Calculated properties

DFT (r2SCAN) predicts that CaZnGe (P6₃/mmc) has a ρ of 4.50 g/cm³, a decomposition energy (negative if stable) of 28 meV per atom, an atomisation energy per atom of 3.08 eV atom⁻¹ and a N(EF) of 0.23 per eV per atom.
r²SCAN+rVV10 gives Sr₄GeN₄ (P-1) (treated as non-magnetic) a ρ of 4.97 g/cm³ and an atomisation energy per atom of 4.28 eV atom⁻¹.
DFT (r2SCAN) predicts that Ni₂Ru (C2/m) has a ρ of 10.41 g/cm³, a decomposition energy (negative if stable) of 107 meV per atom, an atomisation energy per atom of 5.09 eV atom⁻¹ and a N(EF) of 1.10 per eV per atom.
Experimentally, GeTe (R3m) has a density of 6.14 g/cm³. r²SCAN+D4 gives α-GeTe (R3m) a ρ of 5.94 g/cm³ and a decomposition energy (negative if stable) of 20 meV per atom.
r²SCAN+rVV10 gives Sb₃AsS₆ (Pmc2₁) a ρ of 4.37 g/cm³, a decomposition energy (negative if stable) of 19 meV per atom and an atomisation energy per atom of 3.23 eV atom⁻¹.
r²SCAN+rVV10 gives Ca(SH)Br (P6₃mc) a ρ of 2.61 g/cm³, a decomposition energy (negative if stable) of 29 meV per atom and an atomisation energy per atom of 3.80 eV atom⁻¹.
Experimentally, V (Im-3m) has a density of 6.09 g/cm³ (298 K, X-ray density) and a cohesive energy of 5.31 eV per atom (tabulated as surface binding energy, taken equal to cohesive energy). DFT (r2SCAN) predicts that hcp V has a ρ of 6.20 g/cm³, a decomposition energy (negative if stable) of 271 meV per atom, an atomisation energy per atom of 4.40 eV atom⁻¹ and a N(EF) of 1.64 per eV per atom.
r²SCAN+U predicts that Li₂Ni₂GaAlO₆ (C2) has a ρ of 5.19 g/cm³ and a decomposition energy (negative if stable) of 27 meV per atom.
r²SCAN+rVV10 predicts that In₅Sn₂Bi₅ (C2/m) has a ρ of 8.91 g/cm³, a decomposition energy (negative if stable) of 120 meV per atom, an atomisation energy per atom of 2.65 eV atom⁻¹ and a N(EF) of 0.52 per eV per atom.
r²SCAN+rVV10 gives Zn₂Si₂AsP₃ (C2) a ρ of 3.81 g/cm³, a decomposition energy (negative if stable) of 4 meV per atom and an atomisation energy per atom of 3.70 eV atom⁻¹.
DFT (PBEsol) predicts that CsCu₄Se₃ (P4/mmm) has a ρ of 6.42 g/cm³, a decomposition energy (negative if stable) of 27 meV per atom and a N(EF) of 0.39 per eV per atom.
optB86b-vdW predicts that TlSbO₃ (R-3) has a ρ of 6.97 g/cm³ and a decomposition energy (negative if stable) of -83 meV per atom.
When Zr2InN (P63/mmc) is measured, the density is 7.53 g/cm³ (hexagonal, X-ray density). DFT (r2SCAN) predicts that Zr₂InN (P6₃/mmc) has a ρ of 7.39 g/cm³, a decomposition energy (negative if stable) of -18 meV per atom, an atomisation energy per atom of 5.86 eV atom⁻¹ and a N(EF) of 0.40 per eV per atom.
In experiments on Th3N4 (R-3m), the density is 10.5 g/cm³ (α). r²SCAN+rVV10 predicts that Th₃N₄ (R-3m) has a ρ of 10.60 g/cm³, a decomposition energy (negative if stable) of -227 meV per atom and an atomisation energy per atom of 7.36 eV atom⁻¹.
DFT (r2SCAN) predicts that Sc₃InO₂ (Pmmn) has a ρ of 4.34 g/cm³, a decomposition energy (negative if stable) of 74 meV per atom, an atomisation energy per atom of 5.66 eV atom⁻¹ and a N(EF) of 0.32 per eV per atom.
r²SCAN+rVV10 gives BiGaS3 (P21/m) a ρ of 4.84 g/cm³, a decomposition energy (negative if stable) of 59 meV per atom and an atomisation energy per atom of 3.54 eV atom⁻¹.
DFT (r2SCAN) predicts that BaHf(BO₃)₂ (R-3c) has a ρ of 5.53 g/cm³, a decomposition energy (negative if stable) of -35 meV per atom and an atomisation energy per atom of 6.99 eV atom⁻¹.
DFT (r2SCAN) gives Ba₃Si₄P₆ (P2₁/m) a ρ of 3.72 g/cm³, a decomposition energy (negative if stable) of -2 meV per atom and an atomisation energy per atom of 4.29 eV atom⁻¹.
r²SCAN+rVV10 gives Y4Se7 (P-42m) a ρ of 5.76 g/cm³, a decomposition energy (negative if stable) of 29 meV per atom, an atomisation energy per atom of 5.28 eV atom⁻¹ and a N(EF) of 0.11 per eV per atom.
r²SCAN+U predicts that Al4V2O9 (P-3c1) has a ρ of 4.31 g/cm³ and a decomposition energy (negative if stable) of 36 meV per atom.
DFT (r2SCAN) predicts that Nb₂Te (C2/m) has a ρ of 8.28 g/cm³, a decomposition energy (negative if stable) of 19 meV per atom, an atomisation energy per atom of 5.37 eV atom⁻¹ and a N(EF) of 0.51 per eV per atom.
r²SCAN+rVV10 predicts that PbMg(CO3)2 (R-3) has a ρ of 5.11 g/cm³, a decomposition energy (negative if stable) of 1 meV per atom and an atomisation energy per atom of 5.62 eV atom⁻¹.
r²SCAN+rVV10 gives AgMg2AlSe4 (I-42m) a ρ of 4.13 g/cm³, a decomposition energy (negative if stable) of 7 meV per atom and an atomisation energy per atom of 3.75 eV atom⁻¹.
r²SCAN+U predicts that Ba₃Fe₂TeO₉ (P6₃mc) has a ρ of 6.40 g/cm³ and a decomposition energy (negative if stable) of -41 meV per atom.
DFT (r2SCAN) gives Cs₂Ag₃In (Pmma) a ρ of 6.05 g/cm³, a decomposition energy (negative if stable) of 25 meV per atom, an atomisation energy per atom of 2.12 eV atom⁻¹ and a N(EF) of 0.13 per eV per atom.
DFT (r2SCAN) gives Cs₂ZnBr₄ (Pnma) a ρ of 3.99 g/cm³, a decomposition energy (negative if stable) of -19 meV per atom and an atomisation energy per atom of 2.86 eV atom⁻¹.
DFT (r2SCAN) predicts that Fe5Co6Al (Immm) has a ρ of 7.99 g/cm³, a decomposition energy (negative if stable) of 1 meV per atom, an atomisation energy per atom of 4.88 eV atom⁻¹ and a N(EF) of 0.19 per eV per atom.
r²SCAN+rVV10 gives Nb2W3 (I4/mmm) a ρ of 14.83 g/cm³, a decomposition energy (negative if stable) of 8 meV per atom, an atomisation energy per atom of 7.80 eV atom⁻¹ and a N(EF) of 0.47 per eV per atom.
DFT (r2SCAN) gives Ho₂MgGe₂ (P4/mbm) a ρ of 7.60 g/cm³, a decomposition energy (negative if stable) of -27 meV per atom and a N(EF) of 0.25 per eV per atom.
DFT (PBEsol) predicts that CaW₂B₆ (Immm) has a ρ of 8.49 g/cm³, a decomposition energy (negative if stable) of 27 meV per atom and a N(EF) of 0.30 per eV per atom.
r²SCAN+rVV10 predicts that PrGaTe2 (P21/m) has a ρ of 6.75 g/cm³ and a decomposition energy (negative if stable) of 23 meV per atom.
DFT (r2SCAN) gives Ba₂FeReO₆ (Fm-3m) a ρ of 7.79 g/cm³, a decomposition energy (negative if stable) of -20 meV per atom, an atomisation energy per atom of 5.75 eV atom⁻¹ and a N(EF) of 0.29 per eV per atom.